Calculated properties

Mo (molybdenum) (Im-3m), Cl_i diffusion, HCl and H2 partial pressures of 1 bar each, dilute-solution approximation, compound formation neglected by r²SCAN+rVV10 + harmonic transition-state theory on rescaled r²SCAN geometries and vibrations (remark: not checked against measurements) -> log10 P (permeability in atoms/m/s, T = 100 °C) -80.4, log10 P (permeability in atoms/m/s, T = 400 °C) -37.0, log10 P (permeability in atoms/m/s, T = 800 °C) -16.8